Computed values

compound & symmetry & method & result \\
\hline
Cs$_{2}$ZnPH & P2$_{1}$/m, #11 & r²SCAN+rVV10 & electron density of states mass 1.1 m_e; effective density of conduction states at 300 K 3e+19 per cm³; distance to the next conduction band 0.00 eV; hole mass 2.1 m_e; hole density of states mass 4.4 m_e; effective density of valence states at 300 K 2.3e+20 per cm³ \\
Sr2PdPt4Sb3 & P-4m2 & r²SCAN & interband ε2 (3 eV) 8.3; interband ε2 (5 eV) 5.9 \\
Rb$_{3}$UPu$_{2}$Se$_{6}$ & C2/m, #12 & r²SCAN+rVV10 & electron mass (along a) 5.9 m_e; electron mass (along b) 10 m_e \\
BaAu$_{2}$ZnIn & I-4m2, #119 & r²SCAN & colour CIELAB (L*) 85; colour CIELAB (a*) -3; colour CIELAB (b*) 7; colour CIELAB (C*) 8 \\
Y$_{4}$InC$_{2}$Bi & P-6m2, #187 & r²SCAN & permittivity at 633 nm (ε1) -0.12; permittivity at 633 nm (ε2) 13 \\
Y3RhPt2Zn3 & P-62m & r²SCAN & colour CIELAB (L*) 76; colour CIELAB (a*) 11; colour CIELAB (b*) 2; colour CIELAB (C*) 11 \\
Zr$_{6}$Zn$_{23}$Si & Fm-3m, #225 & r²SCAN & wavelength (dip in reflectance) 400 nm; reflectance (dip in reflectance) 51 % \\
CaAu$_{2}$F$_{12}$ & P-4m2, #115 & r²SCAN+rVV10 & mean Bader basin volume (Ca) 12.3 Å³; mean Bader basin volume (Au) 11.6 Å³; mean Bader basin volume (F) 14.5 Å³ \\
Ti$_{5}$Mo$_{2}$Rh & Pbam, #55 & r²SCAN & site moments (Mo) -0.08 μB; site moments (Rh) -0.06 μB \\
Cs$_{2}$KP & P6$_{3}$/mmc, #194 & r²SCAN+rVV10 & hole mass (in the ab plane) 2.5 m_e; hole mass (along c) 1.9 m_e \\
YGe$_{2}$ & Cmmm, #65 & r²SCAN & interband ε2 (0.5 eV) 49; interband ε2 (0.75 eV) 25; interband ε2 (1 eV) 23; interband ε2 (1.25 eV) 25; interband ε2 (1.5 eV) 23; interband ε2 (2 eV) 15 \\
LaNiB$_{4}$ & I4/mmm, #139 & r²SCAN & shear modulus 145 GPa; Young's modulus 344 GPa; Poisson ratio 0.18; density 6.10 g/cm³; hydrostatic bulk modulus 181 GPa; universal anisotropy index 0.10 \\
Ta5Cu4Si4 & I4/m & r²SCAN & resistivity times mean free path along worst axis 31.7 ×10⁻¹⁶ Ω m² \\
Zr$_{3}$Co$_{2}$Ga$_{4}$ & P-6, #174 & r²SCAN & net magnetic moment 0.00 μB/atom \\
CsYMnCl$_{6}$ & P312, #149 & HSE & calculated band gap 5.43 eV \\
C$_{2}$H$_{6}$F$_{3}$NOSi & P2$_{1}$/c, #14 & r²SCAN+rVV10 & electron density of states mass 1.7 m_e; effective density of conduction states at 300 K 5.6e+19 per cm³; distance to the next conduction band 0.09 eV; hole mass 26 m_e; hole density of states mass 18 m_e; effective density of valence states at 300 K 2e+21 per cm³ \\
AgSb$_{4}$Te$_{7}$ & P-3m1, #164 & r²SCAN+rVV10 & states at the Fermi level per eV per atom of its element (Ag 4d) 0.19; states at the Fermi level per eV per atom of its element (Sb 5s) 0.14; states at the Fermi level per eV per atom of its element (Sb 5p) 0.064; states at the Fermi level per eV per atom of its element (Te 5s) 0.007; states at the Fermi level per eV per atom of its element (Te 5p) 0.44 \\
Ti$_{4}$V$_{2}$Zn$_{3}$C$_{3}$ & C2/c, #15 & r²SCAN & volume 13.0 Å³/atom \\
Eu$_{3}$Ga$_{2}$ & C2/c, #15 & r²SCAN & log moment slope with log volume 0.06; hydrostatic bulk modulus 33.4 GPa \\
TiPdAl$_{2}$ & P4/mmm, #123 & r²SCAN & mean Bader charge (Ti) 0.78 e; mean Bader charge (Pd) -1.88 e; mean Bader charge (Al) 0.55 e \\
Ti$_{4}$TaAl$_{3}$ & P4/mmm, #123 & r²SCAN & interband ε2 (0.5 eV) 79; interband ε2 (0.75 eV) 49; interband ε2 (1 eV) 51; interband ε2 (1.25 eV) 45; interband ε2 (1.5 eV) 30; interband ε2 (2 eV) 23 \\
Y$_{8}$Sn$_{5}$P & I-4, #82 & r²SCAN & magnetisation 0.025 T; spin polarisation at Fermi level 54 % \\
Ta$_{2}$Fe & I4/mmm, #139 & r²SCAN & states at the Fermi level per eV per atom of its element (Ta 5d) 0.34; states at the Fermi level per eV per atom of its element (Fe 3d) 0.23 \\
YNi$_{2}$Ir$_{3}$ & P6/mmm, #191 & r²SCAN & interband ε2 (0.5 eV) 77; interband ε2 (0.75 eV) 65; interband ε2 (1 eV) 58; interband ε2 (1.25 eV) 57; interband ε2 (1.5 eV) 40; interband ε2 (2 eV) 28 \\